Calculated properties

formula, space group, case, functional, substitution energy E_sub [eV]
SrAl₄O₇, "C2/c, monoclinic", "P incorporated on the Al sublattice (site 2 of 2), 1 out of 16", r2SCAN+D3(BJ), 5.21